First-principles data

When thermal ALD of RuAl on Al-terminated RuAl(100) from Ru(acac)2(CO)2, then AlH(CH3)2 (doses: 10 Pa for 2 s then 100 Pa for 10 s, with 5 s purges, acac: acetylacetonate) is calculated with a mean-field microkinetic model on optB88-vdW//rev-vdW-DF2 (worse than guessing on published processes) (remark: this model missed its lab check; the model has no sink for the precursor's carbon, so any that stays limits growth; some by-products' volatility is assumed; the cycles deposit an excess of the co-reactant's metal, with solid Al2O3 favoured; the co-reactant alone keeps depositing its own metal), the net growth per cycle (GPC) of Al at 300 °C is 2.4 atoms/nm² and the net growth per cycle (GPC) of Ru at 300 °C is 0.00 atoms/nm². We ran a mean-field microkinetic model on RPBE//rev-vdW-DF2 (worse than guessing on published processes) on thermal ALD of Al3Sc on Al/Sc-terminated Al3Sc(111) from ScCp3, then Al(CH3)3 (doses: 10 Pa for 2 s then 100 Pa for 10 s, with 5 s purges) (remark: this model missed its lab check; the precursor already loosens a ligand as it lands; the model has no sink for the precursor's carbon, so any that stays limits growth; no growth of Al3Sc; that may be false, as this functional puts deposition too far uphill) and found that its net growth per cycle (GPC) of Al at 100 °C is 0.00 atoms/nm² and its net growth per cycle (GPC) of Sc at 100 °C is 0.00 atoms/nm². When the Ni(iPr-DAD)2/Al(CH₃)₃/H₂ thermal ALD process for NiAl on Al/Ni-terminated NiAl(110) (doses: 10 Pa for 2 s then 100 Pa for 10 s then 100 Pa for 10 s, with 5 s purges, iPr-dad: 1,4-diisopropyl-1,4-diazabutadiene) is calculated with a mean-field microkinetic model on optB88-vdW//rev-vdW-DF2 (worse than guessing on published processes) (remark: this model missed its lab check; the model has no sink for the precursor's carbon, so any that stays limits growth; no growth of NiAl, with solid AlN favoured; that may be false, as this functional puts deposition too far uphill; not yet steady), the net growth per cycle (GPC) of Al at 100 °C is 0.0074 atoms/nm², the net growth per cycle (GPC) of Ni at 100 °C is 0.069 atoms/nm², the net growth per cycle (GPC) of Al at 200 °C is 0.0068 atoms/nm² and the net growth per cycle (GPC) of Ni at 200 °C is 0.00 atoms/nm². We ran a mean-field microkinetic model on optB88-vdW//rev-vdW-DF2 (worse than guessing on published processes) on a Ti(CH₃)Cl₃/purge/AlH(CH₃)₂/purge thermal ALD cycle for TiAl on γ-TiAl(110) (Al-terminated) (doses: 10 Pa for 2 s then 100 Pa for 10 s, with 5 s purges) (remark: this model missed its lab check; growth from the precursor alone may be false; the model has no sink for the precursor's carbon, so any that stays limits growth; some by-products' volatility is assumed; saturation is unsure, as dense layers rebuild the surface; the cycles deposit an excess of the co-reactant's metal, off the film's composition, with solid TiC favoured; the amount may depend on the film's assumed reach; the precursor alone deposits more if its residues can form a compound) and found that its net growth per cycle (GPC) of Al at 300 °C is 61 atoms/nm² and its net growth per cycle (GPC) of Ti at 300 °C is 24 atoms/nm². We ran a mean-field microkinetic model on r2SCAN+rVV10//rev-vdW-DF2 (worse than guessing on published processes) on thermal ALD of RhAl on Al/Rh-terminated RhAl(110) from [RhCl(PF3)2]2, then Al(CH3CH(CH2)CH3)3 (doses: 10 Pa for 2 s then 100 Pa for 10 s, with 5 s purges) (remark: this model missed its lab check; growth from the precursor alone may be false; saturation is unsure, as dense layers rebuild the surface; unlimited, CVD-like growth from an endless supply of gas, off the film's composition, with solid C favoured; the amount may depend on the film's assumed reach; the co-reactant alone keeps depositing its own metal) and found that its net growth per cycle (GPC) of Al at 400 °C is 360 atoms/nm² and its net growth per cycle (GPC) of Rh at 400 °C is 52 atoms/nm². We ran a mean-field microkinetic model on optB88-vdW//rev-vdW-DF2 (worse than guessing on published processes) on the Al₃Ta film grown by thermal ALD from sequential TaF₅ and AlH(CH₃)₂ exposures, in that order, on Al-terminated Al₃Ta(110) (doses: 10 Pa for 2 s then 100 Pa for 10 s, with 5 s purges) (remark: this model missed its lab check; the cycles deposit an excess of the co-reactant's metal, off the film's composition; the amount may depend on the film's assumed reach; the co-reactant alone keeps depositing its own metal) and found that its net growth per cycle (GPC) of Al at 400 °C is 4000 atoms/nm² and its net growth per cycle (GPC) of Ta at 400 °C is 10 atoms/nm². We ran a mean-field microkinetic model on r2SCAN+rVV10//rev-vdW-DF2 (worse than guessing on published processes) on thermal ALD, film: Al₃Ti, starting surface: Al₃Ti(110), Al-terminated, pulse sequence: TiBr₄, Al(CH₃)₂Cl, H₂ (doses: 10 Pa for 2 s then 100 Pa for 10 s then 100 Pa for 10 s, with 5 s purges) (remark: this model missed its lab check; saturation is unsure, as dense layers rebuild the surface; no growth of Al3Ti, with solid TiC favoured; that may be false, as this functional puts deposition too far uphill; the outcome rests on a by-product's vapour pressure, which is very unsure) and found that its net growth per cycle (GPC) of Al at 200 °C is -0.026 atoms/nm² and its net growth per cycle (GPC) of Ti at 200 °C is -0.0088 atoms/nm². We ran a mean-field microkinetic model on rev-vdW-DF2 (worse than guessing on published processes) on thermal ALD of IrAl on Al/Ir-terminated IrAl(110) from Ir(C2H4)2Cp, then Al(CH3CH(CH2)CH3)3 (doses: 10 Pa for 2 s then 100 Pa for 10 s, with 5 s purges) (remark: this model missed its lab check; the model has no sink for the precursor's carbon, so any that stays limits growth; no growth of IrAl, with solid C favoured; that may be false, as this functional puts deposition too far uphill; not yet steady) and found that its net growth per cycle (GPC) of Al at 400 °C is 0.018 atoms/nm² and its net growth per cycle (GPC) of Ir at 400 °C is 0.00 atoms/nm². When thermal ALD of CoAl on Al/Co-terminated CoAl(110) from Co(CH2CHCH2)(CO)3, then Al(CH3)2Cl, then H2 (doses: 10 Pa for 2 s then 100 Pa for 10 s then 100 Pa for 10 s, with 5 s purges) is calculated with a mean-field microkinetic model on rev-vdW-DF2 (worse than guessing on published processes) (remark: this model missed its lab check; growth from the precursor alone may be false; the model has no sink for the precursor's carbon, so any that stays limits growth; self-limited growth, with solid Al2O3 favoured), the net growth per cycle (GPC) of Al at 100 °C is 0.29 atoms/nm² and the net growth per cycle (GPC) of Co at 100 °C is 0.29 atoms/nm². We ran a mean-field microkinetic model on r2SCAN+rVV10//rev-vdW-DF2 (worse than guessing on published processes) on thermal ALD of CuAl2 on Al-terminated θ-CuAl2(001) from Cu(hfac)(vtms), then Al(CH3)3, then H2 (doses: 10 Pa for 2 s then 100 Pa for 10 s then 100 Pa for 10 s, with 5 s purges, hfac: hexafluoroacetylacetonate, vtms: vinyltrimethylsilane, SiC5H12) (remark: this model missed its lab check; the model has no sink for the precursor's carbon, so any that stays limits growth; saturation is unsure, as dense layers rebuild the surface; no growth of CuAl2, with solid Al2O3 favoured; that may be false, as this functional puts deposition too far uphill) and found that its net growth per cycle (GPC) of Al at 100 °C is 0.00 atoms/nm² and its net growth per cycle (GPC) of Cu at 100 °C is 0.00 atoms/nm².